{"compound": "TlCO2H(001) slab", "space_group": "Pnna, orthorhombic", "system": "8.7 Å film", "method": "r2SCAN", "EA [eV]": 3.11}
{"compound": "Al2InAs3(100) slab", "space_group": "Pmn21, orthorhombic", "system": "8.2 Å film", "method": "LDA", "EA [eV]": 4.27}
{"compound": "SnGe3", "space_group": "Pmm2", "system": "(110) surface, 10.6 Å film, hydrogen-capped", "method": "r²SCAN+D3(BJ)-ATM", "EA [eV]": 3.55}
{"compound": "ScOBr", "space_group": "Pmmn, orthorhombic", "system": "sheet, 3 layers", "method": "HSE06+D3(BJ)", "EA [eV]": 3.28}
{"compound": "Cs2PbBrI3", "space_group": "Immm", "system": "(100) surface, 8.8 Å film", "method": "HSE06", "EA [eV]": 2.91}
{"compound": "Hg3CdMgTe5(010) slab", "space_group": "Imm2, orthorhombic", "system": "6.9 Å film", "method": "HSE06", "EA [eV]": 3.84}
{"compound": "BeP2(001) slab", "space_group": "C2/c, monoclinic", "system": "11.2 Å film", "method": "PBEsol", "EA [eV]": 3.89}
{"compound": "TlAg2AsS4(010) slab", "space_group": "I222, orthorhombic", "system": "16.9 Å film", "method": "HSE06", "EA [eV]": 3.89}
{"compound": "InSb2Se(010) slab", "space_group": "P-1, triclinic", "system": "13.9 Å film", "method": "HSE06", "EA [eV]": 3.79}
{"compound": "InSc2YN4(110) slab", "space_group": "Imma, orthorhombic", "system": "4.6 Å film", "method": "PBEsol", "EA [eV]": 2.54}
{"compound": "AlGa2InSe6(001) slab", "space_group": "C2/c, monoclinic", "system": "9.8 Å film", "method": "PBEsol", "EA [eV]": 4.72}
{"compound": "TlCaBr3", "space_group": "P21/m, monoclinic", "system": "sheet, 1 layer", "method": "TASK", "EA [eV]": 1.26}
{"compound": "KNa2VO4", "space_group": "I-42m", "system": "(100) surface, 11.5 Å film", "method": "r2SCAN", "EA [eV]": 2.54}
{"compound": "In2Ga3N3As2", "space_group": "Cm", "system": "(010) surface, 3.6 Å film", "method": "PBEsol", "EA [eV]": 3.59}
{"compound": "TbH2O2Cl(010) slab", "space_group": "P21/m, monoclinic", "system": "3.6 Å film", "method": "PBEsol", "remark": "not the ground state; doubtful: the cells may differ in a second way, such as a distortion that only some of them made, so their differences needn't come from the stated change", "EA [eV]": 4.08}
{"compound": "AuLaO3(100) slab", "space_group": "P21/m, monoclinic", "system": "7.6 Å film", "method": "r²SCAN+rVV10", "EA [eV]": 2.36}
{"compound": "Mo2SSe2Te", "space_group": "Cm, monoclinic", "system": "sheet, 1 layer", "method": "r²SCAN+rVV10", "remark": "doubtful", "EA [eV]": 3.60}
{"compound": "AlGa4P3As2(11-20) slab", "space_group": "R3m, rhombohedral", "system": "5.9 Å film", "method": "LDA", "EA [eV]": 5.17}
{"compound": "InTe", "system": "neutral missing Te atom in a sheet, 36-atom cell", "method": "HSE06", "remark": "doubtful", "EA [eV]": 4.53}
{"compound": "SnGeSSe3", "space_group": "Cm, monoclinic", "system": "sheet, 1 layer", "method": "r²SCAN+D3(BJ)", "remark": "doubtful", "EA [eV]": 5.52}
{"compound": "InGaN2", "system": "(100) film, about 8 Å thick ({11-20} on the underlying hexagonal axes), with Al for the outermost In", "method": "r2SCAN", "EA [eV]": 4.32}
{"compound": "CsPbTlCl6", "space_group": "P312", "system": "(11-20) surface, 3.6 Å film", "method": "HSE06", "EA [eV]": 3.80}
{"compound": "InLiSe2(11-20) slab", "space_group": "R-3m, rhombohedral", "system": "11.7 Å film", "method": "r2SCAN", "EA [eV]": 4.04}
{"compound": "Ti2Bi2O7(110) slab", "space_group": "C2/m, monoclinic", "system": "5.6 Å film", "method": "PBEsol", "EA [eV]": 4.38}
{"compound": "In2BiSbTe6", "space_group": "Pm, monoclinic", "system": "sheet, 1 layer", "method": "HSE06+D3", "EA [eV]": 4.45}
{"compound": "TlNaO2(101) slab", "space_group": "I41/amd, tetragonal", "system": "4.3 Å film", "method": "HSE06", "EA [eV]": 2.80}
{"compound": "ZnHg3MgTe5(11-20) slab", "space_group": "R3m, rhombohedral", "system": "6.8 Å film", "method": "PBEsol", "EA [eV]": 3.92}
{"compound": "SnPbSe2(100) slab", "space_group": "P4/nmm, tetragonal", "system": "6.5 Å film", "method": "MS0", "EA [eV]": 4.03}
{"compound": "Zn3Hg2SeTe4(11-20) slab", "space_group": "R3m, rhombohedral", "system": "4.4 Å film", "method": "r2SCAN", "EA [eV]": 3.49}
{"compound": "CuVO3", "space_group": "Cm", "system": "(010) surface, 11.0 Å film", "method": "vdW-DF2", "EA [eV]": 5.23}
{"compound": "NaClF2(10-10) slab", "space_group": "R-3m, rhombohedral", "system": "7.5 Å film", "method": "HSE06", "EA [eV]": 4.06}
{"compound": "ScSrSb(100) slab", "space_group": "P4/nmm, tetragonal", "system": "4.5 Å film", "method": "r²SCAN+SOC", "EA [eV]": 2.79}